Simulation summary

Crystal, Space group, Case, Method, Remark, Result
(103)-oriented CaNi₅Si₂ surface, No. 71, "Si-terminated, with 2 Ni beneath", r2SCAN, -, mean tensile surface stress (τ11 + τ22)/2 1.5 N/m
(0001)-oriented SrPtSb surface, No. 187, "Sr-terminated, with PtSb beneath", r2SCAN+rVV10, -, vacuum work function 2.9 eV
chromium pentafluoride (CrF₅), No. 57, "(010) surface, terminated by 2 F, with F and Cr beneath", r2SCAN+U+rVV10, -, displacement of surface fluorine atoms away from the middle of the slab 0.02 Å
gallium arsenide (GaAs), -, complex formed by a substitutional S impurity at the As site and a substitutional Se impurity at the As site, r2SCAN, the host may rearrange around S_As–Se_As(0), transition level (2+/0) above Ev 0.95 eV
(100)-oriented TiNbFe₄ surface, No. 216, "terminated by 2 Fe, with Nb beneath", r2SCAN, -, vacuum work function 4.1 eV
AgScSe₂, No. 164, substitutional Sr impurity at the Ag site, HSE06, -, donor level (+/0) above Ev 1.50 eV; donor ionization energy (+/0) 0.02 eV
calcium hafnium sulfide (CaHfS₃), No. 62, Hf vacancy, HSE06, -, transition level (4+/2+) above Ev 0.32 eV; transition level (4+/2+) below Ec 2.02 eV; transition level (2+/0) above Ev 0.57 eV; transition level (2+/0) below Ec 1.77 eV; transition level (0/4−) above Ev 1.23 eV; transition level (0/4−) below Ec 1.11 eV
Zn2VN3, Cmc21, V vacancy, r2SCAN with HSE06 band edges, -, PL band width W(300 K) for hole capture by the +2 state 0.55 eV